[DFT (PBE)] CaC2-type barium dioxide: harmonic average of the effective mass of holes over crystal directions = 3.051 mₑ, polycrystalline shear modulus in the Voigt-Reuss-Hill approximation = 34.75 GPa, Young's modulus (Voigt–Reuss–Hill average) = 88.97 GPa, second-order elastic constant C11 = 126.5 GPa, second-order elastic constant C12 = 55.75 GPa, second-order elastic constant C13 = 35.29 GPa
[mBJ] monoclinic MgLiNaGeO4 (No. 12), 2/2 SL (remark: doubtful): harmonic average of the effective mass of holes over crystal directions = 1.671 mₑ
[DFT (PBEsol)] InAlAs2 (Pmc21): harmonic average of the effective mass of holes over crystal directions = 0.140 mₑ
[DFT (PBEsol)] tetragonal magnesium germanium diarsenide (No. 122): harmonic average of the effective mass of holes over crystal directions = 0.133 mₑ
[DFT (PBEsol)] monoclinic Zn3Mg3SSe5 (No. 8), 2/2 SL: harmonic average of the effective mass of holes over crystal directions = 0.379 mₑ
[DFT (PBE)] BaSrTi2O6 (P4/mmm), 1 + 1 superlattice (remark: doubtful): harmonic average of the effective mass of holes over crystal directions = 1.197 mₑ
[WC] rhombohedral AlGaSc2O6 (No. 146) (remark: doubtful): harmonic average of the effective mass of holes over crystal directions = 1.078 mₑ
[RPBE] triclinic NbTaY2O8 (No. 2), 2/2 SL: harmonic average of the effective mass of holes over crystal directions = 1.868 mₑ